First-principles data

[HSE] c-boron nitride, carbon-carbon pair (CN–CN), charge -1, spin 1/2, about C2v symmetry, nucleus: B with 4 N at 1.56 to 1.57 Å, 3.97 Å from the atom with the most spin, mean of 2 alike: ¹¹B quadrupolar coupling constant CQ = -0.09 MHz, Voronoi atomic spin population ρ = 0.006 electrons, site-projected net spin of s character (PAW sphere) = 0.001 electrons, p-orbital spin population in the atom's PAW sphere = 0.004 electrons